Calculated properties

PBEsol ΔSCF on r2SCAN+rVV10 geometries gives a surface Ti atom (bonded to 8 Si, and to O of the adsorbate; level with the adsorbate-free surface's top heavy atom) beside intact adsorbed MeOH on bare TiSi2 (001) substrate (C54 phase) (at a coverage of 0.64/nm²) (remark: its lab check passed, but had no case like this; the thin slab distorts; the surface is metastable, as it has a lower form) a titanium 2p3/2 core-electron binding energy shift (ΔCEBE) from the same level in the substrate of 0.62 eV. r2SCAN ΔSCF on r2SCAN+rVV10 geometries gives a surface Ti atom (bonded to 5 N, and to C of the adsorbate; 0.1 Å below the adsorbate-free surface's top heavy atom; one of 2 alike) beside intact adsorbed AlMe3 on clean (100) surface of TiN (at a coverage of 0.86/nm²) (remark: its lab check passed, but had no case like this) a titanium 2p3/2 core-electron binding energy shift (ΔCEBE) from the same level in the substrate of 0.07 eV, a Ti 2p3/2 CLS in the initial-state approximation, relative to the substrate peak of 0.17 eV and a final-state contribution to the Ti 2p3/2 core-level shift relative to the substrate peak of -0.10 eV. r2SCAN ΔSCF on r2SCAN+rVV10 geometries gives a surface Ti atom (bonded to 5 O; 1.6 Å below the surface's top heavy atom; one of 3 alike) of fluorinated anatase TiO2(001), with 4.7 terminal F per nm² (remark: its lab check passed, but had no case like this; the real surface's full reconstruction is left out; less sure for a transition metal in a compound) a titanium 2p3/2 core-electron binding energy shift (ΔCEBE) from the same level in the substrate of -0.17 eV, a Ti 2p3/2 CLS in the initial-state approximation, relative to the substrate peak of -0.53 eV and a final-state contribution to the Ti 2p3/2 core-level shift relative to the substrate peak of 0.36 eV. PBEsol ΔSCF on r2SCAN+rVV10 geometries predicts that a Ti atom (in C6H18N3Ti; bonded to 3 N, and to O of the surface) of reacted Ti(NMe2)4 (split into C6H18N3Ti (on O and Zn) and C2H6N (on Ga)) on bare, unpassivated amorphous InGaZnO4 (at a coverage of 0.86/nm²) (remark: not checked against measurements; one small patch, and a learned potential made the glass; other products may be lower; less sure, as electrons probably drifted into a level that the hole pulls down; less sure for a transition metal in a compound) has a core-level Ti 2p3/2 binding-energy shift (relative to Ti bonded to 4 N in gaseous Ti(NMe2)4) of 2.01 eV.